Computed values

Compound, System, Method, Remark, "E_ads − E_ads(clean surface), positive if weaker [eV]"
Ru(acac)2(CO)2 adsorbed on Ru(10-15) precovered with 1.2 acac per nm², "1.69 nm² cell, acac: acetylacetonate", optB88-vdW//rev-vdW-DF2, the same calculation in rev-vdW-DF2 missed its lab check on clean surfaces; an adsorbed state may be short-lived; it binds differently on the clean surface, 0.53